Calculated properties

As1 Nb2 P1 [Imm2], uniaxial [010] strain of +3%, laterally clamped | PET-OMAD-S (machine-learned potential) | strain energy Es 11.82 meV atom⁻¹ | tension-positive uniaxial stress 7.588 GPa
V6GaSi [Pm-3], +3% biaxial strain in the (001) plane, other dimensions held | MACE-MPA-0 (machine-learned potential) | strain energy Es 20.95 meV atom⁻¹ | mean in-plane stress σ∥ (positive = tensile) 8.072 GPa
α-cristobalite silicon dioxide, uniaxial [110] strain of +2% | GGA-PBE | strain energy Es 0.832 meV atom⁻¹ | tension-positive uniaxial stress 1.141 GPa
Ga4Sb3As [P-43m], +2% uniaxial strain along [001], other dimensions held | SevenNet-l3i5 (machine-learned potential) | strain energy Es 1.968 meV atom⁻¹ | tension-positive uniaxial stress 1.111 GPa